DFT results

| compound | symmetry | system | functional | remark | isotropic hyperfine coupling constant a_iso for ¹¹⁵In [MHz] | anisotropic ¹¹⁵In hyperfine interaction constant b (A∥ = a + 2b) [MHz] |
|---|---|---|---|---|---|---|
| IGZO | P2/m | vacancy–vacancy defect pair (V_O–V_Zn), Ga and Zn ordered in rows, charge +1, spin 1/2, on the O site with 2 Ga and 2 Zn at a mean 1.99 Å, about C1 symmetry, nucleus: In with 6 O at 2.13 to 2.23 Å, 2.22 Å from the atom with the most spin | r2SCAN on HSE06 geometries | the isotropic part lacks core polarization | -162 | 1.17 |